{"compound": "Au2 Pt1 Y8", "space_group": "C2/m", "method": "DFT (r2SCAN)", "formation energy [eV/atom]": -0.6}
{"compound": "C9H20N2O4", "space_group": "Cmc21", "method": "r²SCAN+rVV10 shifted to the HSE06 gap", "onset of direct absorption at 1 per μm [eV]": 6.20, "computed onset above band gap [eV]": 0.55, "onset of direct absorption at 10 per μm [eV]": 7.01, "direct absorption at 589 nm [per μm]": 0.00, "efficiency of an ideal solar cell 0.5 μm thick by direct absorption [%]": 0.0}
{"compound": "Sr2Mn2O5", "space_group": "Ima2", "method": "r²SCAN+U", "computed least direct gap [eV]": 1.02}
{"compound": "Ac2 Br1 Ir1", "space_group": "R-3m", "method": "r²SCAN+rVV10", "wavelength (dip in reflectance) [nm]": 500, "reflectance (dip in reflectance) [%]": 26}
{"compound": "lithium hexafluorotitanate(III) (Li3TiF6)", "space_group": "C2/c", "method": "r²SCAN+U", "bulk modulus [GPa]": 53}
{"compound": "Co2 N1 V4", "space_group": "Fd-3m", "method": "DFT (r2SCAN)", "site moments (Co) [μB]": 1.23, "site moments (N) [μB]": -0.04}
{"compound": "Co1 Ir5 Nb2", "space_group": "Amm2", "method": "DFT (r2SCAN)", "volume [Å³/atom]": 14}
{"compound": "Ga3 S1 Zr5", "space_group": "P63/mcm", "method": "DFT (r2SCAN)", "mean Bader basin volume (Zr) [Å³]": 16.2, "mean Bader basin volume (Ga) [Å³]": 24.4, "mean Bader basin volume (S) [Å³]": 18.9}
{"compound": "Ge3 V5", "space_group": "I4/mcm", "method": "DFT (r2SCAN)", "resistivity times mean free path along worst axis [×10⁻¹⁶ Ω m²]": 101}
{"compound": "B2 K1 O6 Sb1", "space_group": "Cc", "method": "DFT (r2SCAN)", "gap slope with pressure [meV/GPa]": 128, "computed gap slope with log volume [eV]": -7.18, "hydrostatic bulk modulus [GPa]": 55.9}
{"compound": "terbium tetraboride (TbB4)", "space_group": "P4/mbm", "method": "DFT (r2SCAN)", "interband ε2 (3 eV)": 7.9, "interband ε2 (5 eV)": 8.6}
{"compound": "C1 Ni1 Pt1 Sc2", "space_group": "P4/mmm", "method": "DFT (r2SCAN)", "bulk modulus [GPa]": 151}
{"compound": "Al1 Ce1 H2 Ir1", "space_group": "P63/mmc", "method": "DFT (r2SCAN)", "log moment slope with log volume": 0.70, "hydrostatic bulk modulus [GPa]": 90.4}
{"compound": "Al7 La1 Pd2 Y2", "space_group": "R-3m", "method": "DFT (r2SCAN)", "reflectance (450 nm) [%]": 53, "reflectance (550 nm) [%]": 52, "reflectance (633 nm) [%]": 52, "reflectance (650 nm) [%]": 51}
{"compound": "Pd1 Pt1 Rh1 Sc1", "space_group": "Pmmm", "method": "DFT (r2SCAN)", "electrons per atom (filled shells, Sc 3d)": 1.8, "band centre from the Fermi level (filled shells, Sc 3d) [eV]": -2.71, "electrons per atom (filled shells, Rh 4d)": 8.4, "band centre from the Fermi level (filled shells, Rh 4d) [eV]": -2.19, "electrons per atom (filled shells, Pd 4d)": 9.2, "band centre from the Fermi level (filled shells, Pd 4d) [eV]": -3.25}
{"compound": "Pd6 Pt2 Zr1", "space_group": "P42/mnm", "method": "DFT (r2SCAN)", "plasma frequency [eV]": 4.05, "rms Fermi velocity [×10⁵ m/s]": 3.10, "resistivity times mean free path [×10⁻¹⁶ Ω m²]": 11.6, "lowest plasma frequency [eV]": 3.75, "highest plasma frequency [eV]": 4.19, "resistivity times mean free path along best axis [×10⁻¹⁶ Ω m²]": 11.0}